Relaxed structures from a DFT study of a neutral N atom on As's site in clean GaAs(111)A-2×2

They can include metastable forms and reference structures, such as a clean host or a free molecule. Learned potentials proposed many of the starting structures, and made any amorphous part.

A slab (As59Ga57H9N), relaxed in r2SCAN+rVV10 with the first 33 atoms held:
126
Lattice="13.834 0 0 6.917 11.9806 0 0 0 27.5" pbc="T T F"
H 11.528 0 6
H 1.153 1.997 6
H 8.07 1.997 6
H 4.611 3.994 6
H 8.07 5.99 6
H 14.987 5.99 6
H 11.528 7.987 6
H 8.07 9.984 6
H 14.987 9.984 6
As 4.611 0 7.53
As 11.528 0 7.53
As 1.153 1.997 7.53
As 8.07 1.997 7.53
As 4.611 3.994 7.53
As 11.528 3.994 7.53
As 8.07 5.99 7.53
As 14.987 5.99 7.53
As 4.611 7.987 7.53
As 11.528 7.987 7.53
As 8.07 9.984 7.53
As 14.987 9.984 7.53
Ga 0 0 8.345
Ga 6.917 0 8.345
Ga 3.458 1.997 8.345
Ga 10.375 1.997 8.345
Ga 6.917 3.994 8.345
Ga 13.834 3.994 8.345
Ga 3.459 5.99 8.345
Ga 10.376 5.99 8.345
Ga 6.917 7.987 8.345
Ga 13.834 7.987 8.345
Ga 10.376 9.984 8.345
Ga 17.293 9.984 8.345
As 0 0.001 10.774
As 10.352 1.949 10.791
As 3.429 2.041 10.791
As 6.917 3.994 10.77
As 13.883 3.994 10.794
As 17.263 5.946 10.791
As 10.352 6.038 10.791
As 6.97 7.991 10.791
As 13.834 7.988 10.774
As 10.35 9.941 10.794
As 17.268 10.027 10.794
As 13.887 11.977 10.791
Ga 2.326 0 11.575
Ga 5.751 1.974 11.556
Ga 12.671 2.015 11.575
Ga 9.248 3.993 11.556
Ga 5.751 6.013 11.555
Ga 12.671 5.972 11.575
Ga 16.16 7.987 11.575
Ga 5.754 9.966 11.575
Ga 12.671 10.002 11.574
Ga 16.138 3.993 11.708
Ga 9.224 7.988 11.708
Ga 16.141 11.979 11.708
As 2.305 0.001 14.032
As 5.759 1.989 14.006
As 12.682 1.996 14.031
As 9.232 3.994 14.006
As 5.76 5.998 14.006
As 12.682 5.991 14.032
As 16.138 7.988 14.032
As 5.765 9.985 14.032
As 12.682 9.983 14.031
As 9.222 0.001 14.126
As 2.306 3.994 14.126
As 9.222 7.987 14.126
Ga 8.056 2.022 14.836
Ga 4.64 3.994 14.835
Ga 8.056 5.966 14.835
Ga 11.543 0 14.879
Ga 1.145 1.984 14.879
Ga 11.531 3.993 14.864
Ga 14.979 6.004 14.879
Ga 11.544 7.987 14.879
Ga 18.444 7.989 14.864
Ga 8.062 9.997 14.879
Ga 14.979 9.971 14.879
Ga 11.527 11.978 14.864
As 4.615 0.006 17.311
As 8.063 2.009 17.276
As 14.981 1.997 17.324
As 4.625 3.993 17.275
As 11.521 3.994 17.311
As 8.063 5.978 17.275
As 14.982 5.989 17.323
As 4.615 7.98 17.311
As 11.531 7.992 17.323
As 8.073 9.988 17.324
As 14.99 9.979 17.323
As 18.448 11.976 17.323
Ga 0 -0.001 18.147
Ga 3.461 2.02 18.15
Ga 6.917 3.994 18.126
Ga 13.835 7.986 18.147
Ga 6.937 0.014 18.15
Ga 10.354 1.986 18.151
Ga 13.83 3.993 18.183
Ga 3.461 5.965 18.15
Ga 10.354 6 18.15
Ga 6.937 7.973 18.15
Ga 10.378 9.986 18.183
Ga 17.295 9.98 18.181
N 6.916 3.997 20.183
Ga 5.906 2.243 20.52
Ga 8.938 3.994 20.519
Ga 5.906 5.745 20.518
As 13.832 0.001 20.639
As 7.247 0.174 20.613
As 10.06 1.799 20.613
As 3.442 2.365 20.612
As 3.441 5.621 20.613
As 10.065 6.19 20.612
As 7.245 7.818 20.613
As 13.834 7.989 20.639
Ga 2.557 0.097 20.722
Ga 12.47 2.165 20.721
As 14.043 3.995 20.674
Ga 12.472 5.821 20.722
Ga 16.391 7.889 20.722
Ga 5.724 9.717 20.722
As 10.27 9.804 20.674
As 17.188 10.164 20.672
Ga 12.642 10.25 20.721

A slab (As59Ga57H9N), relaxed in r2SCAN+rVV10 with the first 33 atoms held:
126
Lattice="13.834 0 0 6.917 11.9806 0 0 0 27.5" pbc="T T F"
H 11.528 0 6
H 1.153 1.997 6
H 8.07 1.997 6
H 4.611 3.994 6
H 8.07 5.99 6
H 14.987 5.99 6
H 11.528 7.987 6
H 8.07 9.984 6
H 14.987 9.984 6
As 4.611 0 7.53
As 11.528 0 7.53
As 1.153 1.997 7.53
As 8.07 1.997 7.53
As 4.611 3.994 7.53
As 11.528 3.994 7.53
As 8.07 5.99 7.53
As 14.987 5.99 7.53
As 4.611 7.987 7.53
As 11.528 7.987 7.53
As 8.07 9.984 7.53
As 14.987 9.984 7.53
Ga 0 0 8.345
Ga 6.917 0 8.345
Ga 3.458 1.997 8.345
Ga 10.375 1.997 8.345
Ga 6.917 3.994 8.345
Ga 13.834 3.994 8.345
Ga 3.459 5.99 8.345
Ga 10.376 5.99 8.345
Ga 6.917 7.987 8.345
Ga 13.834 7.987 8.345
Ga 10.376 9.984 8.345
Ga 17.293 9.984 8.345
As 0.001 -0.001 10.773
As 6.966 0 10.792
As 3.435 2.04 10.794
As 10.349 1.952 10.79
As 6.914 3.994 10.773
As 13.884 3.994 10.792
As 3.432 5.946 10.792
As 10.35 6.034 10.792
As 6.966 7.989 10.794
As 13.837 7.993 10.771
As 10.349 9.939 10.792
As 17.268 10.026 10.793
Ga 2.329 -0.001 11.572
Ga 5.755 1.977 11.577
Ga 12.67 2.013 11.567
Ga 9.242 3.992 11.567
Ga 5.752 6.01 11.572
Ga 12.674 5.978 11.561
Ga 16.163 7.986 11.573
Ga 12.668 10.004 11.573
Ga 19.586 9.967 11.577
Ga 2.305 3.993 11.704
Ga 9.223 7.986 11.704
Ga 16.139 11.979 11.699
As 5.772 1.995 14.036
As 12.68 1.997 14.02
As 9.223 3.992 14.02
As 5.761 5.992 14.028
As 12.689 6.005 14.012
As 16.142 7.983 14.031
As 12.677 9.985 14.03
As 19.593 9.991 14.036
As 9.225 11.979 14.028
As 2.305 3.99 14.119
As 9.22 7.985 14.119
As 16.136 11.975 14.112
Ga 11.538 4.009 14.824
Ga 4.612 0.001 14.869
Ga 11.532 0.009 14.874
Ga 1.143 1.981 14.864
Ga 8.076 2.004 14.874
Ga 4.626 3.992 14.866
Ga 8.061 5.973 14.864
Ga 14.981 5.998 14.872
Ga 4.613 7.988 14.868
Ga 11.538 7.987 14.871
Ga 8.061 9.996 14.866
Ga 14.977 9.966 14.863
As 8.078 1.978 17.321
As 14.976 1.988 17.305
As 4.611 3.986 17.308
As 11.529 3.993 17.254
As 8.069 5.977 17.304
As 14.989 5.981 17.318
As 4.612 7.981 17.32
As 11.521 7.984 17.318
As 8.064 9.979 17.308
As 14.981 9.972 17.305
As 11.524 11.978 17.321
As 18.426 11.979 17.321
Ga 6.918 3.972 18.107
Ga 13.83 7.978 18.117
Ga 20.733 11.97 18.107
Ga 3.443 2.001 18.168
Ga 10.377 2.001 18.187
Ga 13.824 3.987 18.156
Ga 3.461 5.974 18.172
Ga 10.377 5.978 18.156
Ga 6.93 7.975 18.168
Ga 10.361 9.977 18.172
Ga 17.278 9.98 18.171
Ga 13.839 11.965 18.173
N 10.524 2.26 20.098
Ga 12.341 2.199 20.526
Ga 9.566 3.804 20.526
As 13.693 0.036 20.596
As 7.016 3.892 20.597
As 13.828 7.977 20.616
Ga 2.386 0.036 20.714
Ga 5.663 1.802 20.694
As 3.307 2.256 20.654
As 14.024 3.92 20.659
As 3.358 5.727 20.658
Ga 12.592 5.832 20.69
Ga 5.755 6.079 20.714
As 10.219 6.117 20.659
As 7.219 7.985 20.653
Ga 16.333 7.976 20.719
As 10.194 9.766 20.658
Ga 19.483 9.798 20.693
Ga 12.575 10.142 20.718
As 17.133 10.233 20.658
As 14.128 11.965 20.657

A slab (As59Ga57H9N), relaxed in r2SCAN+rVV10 with the first 33 atoms held:
126
Lattice="13.834 0 0 6.917 11.9806 0 0 0 27.5" pbc="T T F"
H 11.528 0 6
H 1.153 1.997 6
H 8.07 1.997 6
H 4.611 3.994 6
H 8.07 5.99 6
H 14.987 5.99 6
H 11.528 7.987 6
H 8.07 9.984 6
H 14.987 9.984 6
As 4.611 0 7.53
As 11.528 0 7.53
As 1.153 1.997 7.53
As 8.07 1.997 7.53
As 4.611 3.994 7.53
As 11.528 3.994 7.53
As 8.07 5.99 7.53
As 14.987 5.99 7.53
As 4.611 7.987 7.53
As 11.528 7.987 7.53
As 8.07 9.984 7.53
As 14.987 9.984 7.53
Ga 0 0 8.345
Ga 6.917 0 8.345
Ga 3.458 1.997 8.345
Ga 10.375 1.997 8.345
Ga 6.917 3.994 8.345
Ga 13.834 3.994 8.345
Ga 3.459 5.99 8.345
Ga 10.376 5.99 8.345
Ga 6.917 7.987 8.345
Ga 13.834 7.987 8.345
Ga 10.376 9.984 8.345
Ga 17.293 9.984 8.345
As 0.001 0.002 10.767
As 6.969 0 10.791
As 3.461 2.039 10.807
As 10.349 1.952 10.791
As 6.916 3.995 10.773
As 13.886 3.992 10.785
As 3.433 5.948 10.785
As 10.338 6.009 10.807
As 6.966 7.988 10.785
As 13.832 7.987 10.767
As 10.351 9.938 10.785
As 17.255 10.049 10.807
Ga 2.331 0.001 11.557
Ga 5.792 1.978 11.608
Ga 12.67 2.016 11.563
Ga 9.225 3.96 11.608
Ga 5.752 6.011 11.561
Ga 12.668 5.969 11.557
Ga 16.162 7.99 11.558
Ga 12.67 10.002 11.563
Ga 19.584 9.966 11.558
Ga 9.205 0.031 11.739
Ga 2.308 3.99 11.688
Ga 9.225 7.983 11.688
As 2.302 0 14.007
As 12.668 1.998 14.01
As 5.769 5.981 14.008
As 12.683 5.994 14.007
As 16.144 7.982 14.009
As 5.767 9.977 14.009
As 12.687 9.995 14.01
As 5.828 1.996 14.085
As 9.191 3.937 14.085
As 16.133 3.992 14.098
As 9.227 7.992 14.098
As 9.196 0.047 14.173
Ga 4.605 0.016 14.83
Ga 14.968 1.983 14.834
Ga 4.619 3.978 14.829
Ga 11.517 4.007 14.83
Ga 8.08 5.976 14.829
Ga 14.979 6.001 14.85
Ga 4.618 7.976 14.834
Ga 11.55 7.996 14.834
Ga 8.064 9.996 14.85
Ga 14.995 9.971 14.836
Ga 18.452 11.967 14.836
Ga 8.068 2 15.203
N 8.067 2.001 17.238
As 11.44 0.046 17.263
As 4.697 0.058 17.262
As 14.973 1.993 17.273
As 4.7 3.934 17.254
As 11.435 3.949 17.262
As 8.077 5.883 17.253
As 14.986 5.988 17.293
As 4.62 7.972 17.28
As 11.539 7.997 17.272
As 8.072 9.983 17.292
As 14.991 10.084 17.263
Ga 7.099 3.678 17.894
Ga 7.104 0.319 17.959
Ga 10.005 1.994 17.958
Ga 13.774 0.014 18.08
Ga 3.452 2.005 18.112
Ga 13.782 3.97 18.13
Ga 3.501 5.933 18.129
Ga 10.371 6 18.112
Ga 6.946 7.921 18.129
Ga 13.852 8.046 18.08
Ga 10.421 10.017 18.129
Ga 17.291 9.987 18.11
As 6.942 3.951 20.393
As 7.254 0.077 20.46
As 10.14 1.743 20.46
Ga 5.672 1.846 20.619
Ga 12.523 2.129 20.559
As 3.313 2.254 20.605
Ga 9.399 3.998 20.62
As 14.07 3.968 20.613
As 3.332 5.725 20.611
Ga 5.698 6.105 20.58
As 10.226 6.245 20.605
As 7.21 7.964 20.611
As 13.847 8.001 20.577
As 10.279 9.766 20.612
Ga 12.645 10.187 20.558
As 17.158 10.218 20.603
As 20.732 11.976 20.577
Ga 2.478 0.012 20.655
Ga 12.585 5.848 20.656
Ga 16.336 7.973 20.656
Ga 5.679 9.806 20.656

A slab (As59Ga57H9N), relaxed in r2SCAN+rVV10 with the first 33 atoms held:
126
Lattice="13.834 0 0 6.917 11.9806 0 0 0 27.5" pbc="T T F"
H 11.528 0 6
H 1.153 1.997 6
H 8.07 1.997 6
H 4.611 3.994 6
H 8.07 5.99 6
H 14.987 5.99 6
H 11.528 7.987 6
H 8.07 9.984 6
H 14.987 9.984 6
As 4.611 0 7.53
As 11.528 0 7.53
As 1.153 1.997 7.53
As 8.07 1.997 7.53
As 4.611 3.994 7.53
As 11.528 3.994 7.53
As 8.07 5.99 7.53
As 14.987 5.99 7.53
As 4.611 7.987 7.53
As 11.528 7.987 7.53
As 8.07 9.984 7.53
As 14.987 9.984 7.53
Ga 0 0 8.345
Ga 6.917 0 8.345
Ga 3.458 1.997 8.345
Ga 10.375 1.997 8.345
Ga 6.917 3.994 8.345
Ga 13.834 3.994 8.345
Ga 3.459 5.99 8.345
Ga 10.376 5.99 8.345
Ga 6.917 7.987 8.345
Ga 13.834 7.987 8.345
Ga 10.376 9.984 8.345
Ga 17.293 9.984 8.345
As 6.969 0 10.785
As 13.823 0.019 10.787
As 3.433 2.041 10.785
As 10.35 1.954 10.792
As 6.938 3.994 10.787
As 13.885 3.994 10.792
As 3.432 5.946 10.785
As 10.35 6.034 10.792
As 6.969 7.987 10.785
As 13.823 7.969 10.788
As 10.349 9.94 10.785
As 17.267 10.028 10.785
Ga 2.327 -0.001 11.558
Ga 5.753 1.979 11.558
Ga 12.653 2.046 11.605
Ga 9.279 3.993 11.606
Ga 12.653 5.941 11.606
Ga 5.752 6.008 11.558
Ga 16.161 7.988 11.558
Ga 5.755 9.965 11.558
Ga 12.671 10.003 11.558
Ga 9.222 -0.001 11.693
Ga 2.307 3.993 11.693
Ga 9.223 7.988 11.693
As 5.752 1.996 14.01
As 5.753 5.992 14.009
As 16.146 7.996 14.01
As 5.768 9.974 14.009
As 12.685 9.994 14.009
As 9.229 11.972 14.01
As 9.228 0.011 14.1
As 12.653 2.046 14.083
As 9.279 3.994 14.083
As 16.127 3.994 14.1
As 12.653 5.942 14.083
As 9.228 7.977 14.1
Ga 1.141 1.968 14.829
Ga 8.05 2.021 14.829
Ga 4.611 3.994 14.838
Ga 8.051 5.966 14.829
Ga 14.975 6.019 14.829
Ga 11.559 7.991 14.829
Ga 8.069 9.984 14.838
Ga 14.987 9.984 14.838
Ga 18.476 11.976 14.829
Ga 4.612 -0.001 14.862
Ga 4.612 7.987 14.861
Ga 11.529 3.993 15.176
N 11.529 3.993 17.21
As 11.535 0.1 17.252
As 14.897 2.041 17.252
As 8.154 2.051 17.252
As 4.597 3.993 17.278
As 8.154 5.934 17.252
As 14.897 5.945 17.252
As 11.534 7.886 17.253
As 4.612 7.987 17.316
As 8.078 9.97 17.278
As 14.994 9.996 17.278
As 11.529 11.979 17.317
Ga 10.562 2.318 17.919
Ga 13.463 3.993 17.919
Ga 10.562 5.667 17.92
Ga 6.981 0.043 18.147
Ga 3.389 2.028 18.145
Ga 6.916 3.993 18.054
Ga 17.223 5.956 18.147
Ga 6.982 7.942 18.146
Ga 13.835 7.987 18.055
Ga 10.382 9.905 18.146
Ga 17.299 10.06 18.145
Ga 6.918 11.979 18.054
As 10.253 1.793 20.369
As 14.071 3.997 20.369
As 10.255 6.198 20.368
As 7.211 0.017 20.635
Ga 12.596 2.143 20.609
As 3.299 2.244 20.633
As 6.904 3.998 20.561
Ga 9.385 3.996 20.608
As 17.13 5.745 20.635
Ga 12.597 5.849 20.61
As 7.211 7.976 20.635
As 13.836 7.999 20.562
As 10.237 9.725 20.634
As 17.158 10.245 20.632
As 6.919 11.977 20.561
Ga 5.664 1.845 20.668
Ga 5.662 6.148 20.669
Ga 16.321 7.998 20.669
Ga 5.681 9.823 20.668
Ga 12.596 10.15 20.668
Ga 9.404 11.973 20.668

A slab (As59Ga57H9N), relaxed in r2SCAN+rVV10 with the first 33 atoms held:
126
Lattice="13.834 0 0 6.917 11.9806 0 0 0 27.5" pbc="T T F"
H 11.528 0 6
H 1.153 1.997 6
H 8.07 1.997 6
H 4.611 3.994 6
H 8.07 5.99 6
H 14.987 5.99 6
H 11.528 7.987 6
H 8.07 9.984 6
H 14.987 9.984 6
As 4.611 0 7.53
As 11.528 0 7.53
As 1.153 1.997 7.53
As 8.07 1.997 7.53
As 4.611 3.994 7.53
As 11.528 3.994 7.53
As 8.07 5.99 7.53
As 14.987 5.99 7.53
As 4.611 7.987 7.53
As 11.528 7.987 7.53
As 8.07 9.984 7.53
As 14.987 9.984 7.53
Ga 0 0 8.345
Ga 6.917 0 8.345
Ga 3.458 1.997 8.345
Ga 10.375 1.997 8.345
Ga 6.917 3.994 8.345
Ga 13.834 3.994 8.345
Ga 3.459 5.99 8.345
Ga 10.376 5.99 8.345
Ga 6.917 7.987 8.345
Ga 13.834 7.987 8.345
Ga 10.376 9.984 8.345
Ga 17.293 9.984 8.345
As 6.973 0.012 10.782
As 13.826 0 10.764
As 3.43 2.042 10.78
As 10.315 2.009 10.834
As 6.961 3.994 10.808
As 13.869 3.994 10.781
As 17.264 5.945 10.78
As 10.315 5.978 10.834
As 6.973 7.976 10.781
As 13.826 7.988 10.764
As 10.35 9.94 10.78
As 17.268 10.028 10.78
Ga 2.323 0 11.546
Ga 5.751 1.996 11.546
Ga 12.648 2.011 11.547
Ga 5.751 5.991 11.545
Ga 12.648 5.977 11.547
Ga 16.158 7.987 11.546
Ga 5.757 9.953 11.542
Ga 12.674 10.015 11.542
Ga 9.238 0.008 11.677
Ga 16.126 3.993 11.674
Ga 9.238 7.978 11.677
Ga 9.234 3.993 11.902
As 2.305 0 13.992
As 12.584 2.047 13.988
As 5.855 2.053 13.986
N 9.219 3.994 13.973
As 5.856 5.934 13.985
As 12.585 5.941 13.989
As 16.14 7.988 13.991
As 5.769 9.971 13.991
As 12.686 9.998 13.991
As 9.226 0.108 14.079
As 16.126 3.994 14.082
As 9.225 7.879 14.079
Ga 8.246 2.321 14.682
Ga 11.161 3.993 14.683
Ga 8.247 5.665 14.681
Ga 4.65 0.042 14.812
Ga 14.922 1.998 14.812
Ga 4.624 3.993 14.807
Ga 14.923 5.989 14.811
Ga 4.651 7.943 14.811
Ga 11.542 7.99 14.807
Ga 8.079 9.938 14.814
Ga 14.996 10.029 14.813
Ga 18.46 11.978 14.807
As 11.526 0.005 17.248
As 14.973 1.991 17.242
As 8.102 2.056 17.153
As 4.618 3.993 17.249
As 11.448 3.993 17.167
As 8.102 5.93 17.153
As 14.973 5.995 17.242
As 11.526 7.981 17.249
As 8.078 9.975 17.245
As 14.995 9.992 17.244
As 4.606 0.014 17.251
As 4.606 7.972 17.251
Ga 6.943 0.042 18.025
Ga 13.786 3.993 18.017
Ga 6.943 7.943 18.025
Ga 13.83 7.996 18.05
Ga 6.913 11.97 18.05
Ga 3.444 2.018 18.106
Ga 10.357 1.996 18.107
Ga 6.931 3.993 18.054
Ga 3.444 5.967 18.107
Ga 10.358 5.988 18.106
Ga 10.38 9.972 18.105
Ga 17.298 9.993 18.104
As 7.227 0.033 20.515
As 6.92 3.998 20.545
As 14.091 3.997 20.502
As 7.226 7.961 20.515
As 13.839 7.999 20.547
As 6.922 11.977 20.546
Ga 2.492 0.005 20.636
As 10.219 1.745 20.59
Ga 5.677 1.849 20.615
Ga 12.58 2.145 20.614
As 3.315 2.251 20.593
Ga 9.405 3.995 20.639
As 17.145 5.739 20.595
Ga 12.583 5.848 20.617
Ga 5.674 6.144 20.617
As 10.222 6.244 20.588
Ga 16.325 7.985 20.638
As 10.251 9.747 20.593
Ga 5.698 9.81 20.602
Ga 12.612 10.163 20.6
As 17.172 10.223 20.591

A slab (As59Ga57H9N), relaxed in r2SCAN+rVV10 with the first 33 atoms held:
126
Lattice="13.834 0 0 6.917 11.9806 0 0 0 27.5" pbc="T T F"
H 11.528 0 6
H 1.153 1.997 6
H 8.07 1.997 6
H 4.611 3.994 6
H 8.07 5.99 6
H 14.987 5.99 6
H 11.528 7.987 6
H 8.07 9.984 6
H 14.987 9.984 6
As 4.611 0 7.53
As 11.528 0 7.53
As 1.153 1.997 7.53
As 8.07 1.997 7.53
As 4.611 3.994 7.53
As 11.528 3.994 7.53
As 8.07 5.99 7.53
As 14.987 5.99 7.53
As 4.611 7.987 7.53
As 11.528 7.987 7.53
As 8.07 9.984 7.53
As 14.987 9.984 7.53
Ga 0 0 8.345
Ga 6.917 0 8.345
Ga 3.458 1.997 8.345
Ga 10.375 1.997 8.345
Ga 6.917 3.994 8.345
Ga 13.834 3.994 8.345
Ga 3.459 5.99 8.345
Ga 10.376 5.99 8.345
Ga 6.917 7.987 8.345
Ga 13.834 7.987 8.345
Ga 10.376 9.984 8.345
Ga 17.293 9.984 8.345
As 7.025 0 10.825
As 13.821 0 10.764
As 10.321 1.904 10.825
As 3.436 2.037 10.78
As 6.923 3.983 10.764
As 13.88 3.993 10.78
As 3.435 5.951 10.78
As 10.352 6.03 10.78
As 6.963 7.988 10.78
As 13.839 7.998 10.764
As 10.352 9.945 10.78
As 17.238 10.077 10.824
Ga 2.315 0 11.544
Ga 5.758 1.956 11.546
Ga 12.649 2.022 11.545
Ga 9.26 3.979 11.546
Ga 5.759 6 11.543
Ga 12.676 5.98 11.543
Ga 16.177 8.002 11.545
Ga 12.675 10.024 11.546
Ga 19.566 9.957 11.545
Ga 2.307 3.994 11.669
Ga 9.223 7.987 11.67
Ga 9.223 0.001 11.992
As 2.292 0.001 13.991
N 9.222 0.001 14.033
As 5.855 1.938 13.987
As 12.584 1.948 13.987
As 9.228 3.885 13.987
As 5.77 5.979 13.99
As 12.687 6.002 13.99
As 16.145 8.097 13.987
As 12.772 10.044 13.987
As 19.5 10.034 13.987
As 2.306 3.994 14.076
As 9.222 7.987 14.076
Ga 11.169 0.001 14.687
Ga 8.248 1.686 14.687
Ga 15.166 10.295 14.687
Ga 4.609 0 14.806
Ga 14.922 1.975 14.807
Ga 4.663 3.949 14.808
Ga 11.53 3.996 14.807
Ga 8.082 5.923 14.807
Ga 15 6.058 14.807
Ga 4.613 7.985 14.806
Ga 11.579 8.032 14.808
Ga 8.004 10.007 14.807
As 11.453 0 17.155
As 8.108 1.932 17.155
As 14.975 2.003 17.238
As 4.612 3.98 17.239
As 8.081 5.983 17.238
As 14.998 5.997 17.238
As 11.529 8 17.239
As 8.058 9.977 17.238
As 15.024 10.049 17.155
As 4.617 -0.001 17.256
As 11.526 3.988 17.256
As 18.443 7.991 17.255
Ga 13.783 0 17.958
Ga 6.943 3.949 17.959
Ga 13.86 8.031 17.959
Ga 6.94 0 18.109
Ga 3.448 1.994 18.101
Ga 10.364 1.976 18.109
Ga 13.839 4.004 18.102
Ga 3.464 5.98 18.101
Ga 10.382 5.998 18.101
Ga 6.923 7.976 18.102
Ga 10.364 9.984 18.101
Ga 17.282 10.001 18.106
As 13.805 0.007 20.463
As 6.925 3.979 20.465
As 13.843 8.016 20.464
Ga 2.461 0.004 20.606
As 7.206 0.005 20.591
As 10.226 1.749 20.592
Ga 5.671 1.841 20.623
As 3.308 2.246 20.584
Ga 12.584 2.163 20.622
Ga 9.402 3.997 20.624
As 14.12 4.005 20.586
As 3.315 5.741 20.586
Ga 12.6 5.858 20.609
Ga 5.68 6.135 20.608
As 10.235 6.245 20.584
As 7.204 7.986 20.586
Ga 16.322 7.991 20.626
As 10.222 9.742 20.584
Ga 19.505 9.828 20.625
Ga 12.585 10.15 20.621
As 17.147 10.237 20.588
